DFT results

compound	symmetry	case	experiment	theory	remark	result
Ni3Au3Sn2	Amm2	-	-	WC	-	near-Fermi-level density of states (DOS, window half-width ≈ 0.2 eV) 0.602 states/eV per atom
CrIr$_{3}$	Pm-3m	-	-	DFT (LDA)	-	near-Fermi-level density of states (DOS, window half-width ≈ 0.2 eV) 0.710 states/eV per atom; mean Fermi speed 5.566 10⁵ m/s; DOS spin polarization near E$_{F}$ 37.19 %; largest on-site spin moment 1.349 Bohr magnetons
Cd3PbS4	Cmmm	-	-	DFT (r2SCAN)	-	near-Fermi-level density of states (DOS, window half-width ≈ 0.2 eV) 0.046 states/eV per atom
Ti2CSi	R-3m	+1.6% biaxial strain in the (0001) plane, other dimensions held	-	DFT (PBE)	-	near-Fermi-level density of states (DOS, window half-width ≈ 0.2 eV) 0.496 states/eV per atom; mean Fermi speed 3.971 10⁵ m/s
CuO$_{4}$Sn$_{3}$	P4mm	-	-	DFT (LDA)	-	near-Fermi-level density of states (DOS, window half-width ≈ 0.2 eV) 0.212 states/eV per atom
AsCu$_{3}$P	P-6m2	-	-	optB88-vdW	-	near-Fermi-level density of states (DOS, window half-width ≈ 0.2 eV) 0.796 states/eV per atom
RuNiAl2	P4/mmm	+2% biaxial strain in the (110) plane	-	DFT (PBE)	-	near-Fermi-level density of states (DOS, window half-width ≈ 0.2 eV) 0.358 states/eV per atom; mean Fermi speed 5.212 10⁵ m/s
ordered NiGe$_{0.5}$Si$_{0.5}$	Pmn2$_{1}$	uniaxial [100] strain of +2%	-	DFT (r2SCAN)	-	near-Fermi-level density of states (DOS, window half-width ≈ 0.2 eV) 0.258 states/eV per atom
Zr2Nb3N5	R-3m	at 4.5 GPa	-	DFT (r2SCAN)	doubtful	near-Fermi-level density of states (DOS, window half-width ≈ 0.2 eV) 0.439 states/eV per atom
ordered Si$_{0.5}$Sn$_{0.5}$	I-4m2	6 GPa	-	DFT (r2SCAN)	-	near-Fermi-level density of states (DOS, window half-width ≈ 0.2 eV) 0.356 states/eV per atom; mean Fermi speed 13.37 10⁵ m/s
FePt	R-3m	-	FePt (chemically ordered): ordered moment = 2.8 μB (for Fe, neutron diffraction)	DFT (PBEsol)	-	near-Fermi-level density of states (DOS, window half-width ≈ 0.2 eV) 0.756 states/eV per atom; mean Fermi speed 4.487 10⁵ m/s; DOS spin polarization near E$_{F}$ -48.81 %; largest on-site spin moment 2.831 Bohr magnetons; relative energy E$_{rel}$ vs. the CsCl-type polymorph -85.60 meV atom⁻¹
Na2Mn2CS	P4mm	-	-	DFT (PBEsol)	-	near-Fermi-level density of states (DOS, window half-width ≈ 0.2 eV) 0.648 states/eV per atom; DOS spin polarization near E$_{F}$ -27.26 %; largest on-site spin moment 1.072 Bohr magnetons